We ran r2SCAN molecular dynamics on one impact of a neutral 50 eV Ar atom on pristine (-111) facet of m-HfO<sub>2</sub> (incident along the normal, aimed at a point 0.1 Å from the middle of the widest gap between the top atoms, on a line that passes 0.30 Å from O 2.0 Å below the top and 1.78 Å from Hf 1.5 Å below the top, slab at 0 K, depths below the host's highest atom, negative above it) (remark: one trajectory, not a mean) and found that its depth of the incident particle at 0.8 fs is -2.57 Å, its depth of the incident particle at 5 fs is -1.92 Å, its depth of the incident particle at 9.2 fs is -1.27 Å, its depth of the incident particle at 13.4 fs is -0.62 Å, its depth of the incident particle at 17.7 fs is 0.03 Å and its depth of the incident particle at 22.5 fs is 0.66 Å. When one impact of a neutral 5 eV H atom on rearranged form of amorphous Si3N4 with NH2 and NH (incident along the normal, on a line that passes 1.12 Å from N 4.2 Å below the top and 0.41 Å from Si 5.2 Å below the top, slab at 0 K, depths below the host's highest atom, negative above it) is calculated with r2SCAN molecular dynamics (remark: one trajectory, not a mean; a learned potential made the glass), the depth of the incident particle at 55.4 fs is -2.59 Å. When one impact of a neutral 35 eV Ar atom on bare (0001) face of Ru (normal impact on a slab at 0 K, aimed 0.1 Å off center in the widest gap between top atoms, with top Ru atoms 1.46 and 1.58 Å off the incident axis, signed depth from the topmost host atom, negative outward) is calculated with r2SCAN molecular dynamics (remark: one trajectory, not a mean), the depth of the incident particle at 1 fs is -3.87 Å, the depth of the incident particle at 6 fs is -3.22 Å, the depth of the incident particle at 11 fs is -2.57 Å, the depth of the incident particle at 16.1 fs is -1.92 Å, the depth of the incident particle at 21.3 fs is -1.28 Å and the depth of the incident particle at 27.5 fs is -0.65 Å. When one impact of a neutral 50 eV Ar atom on F-modified Si(100) (13.5 F nm⁻² added to the bare p(2×2) buckled-dimer reconstruction) (incident at 75° from the normal, on a line that passes 1.42 Å from F 0.9 Å above the top and 1.69 Å from F 0.3 Å above the top, slab at 0 K, depths below the host's highest atom, negative above it) is calculated with r2SCAN molecular dynamics (remark: one trajectory, not a mean), the depth of the incident particle at 149.1 fs is -4.01 Å.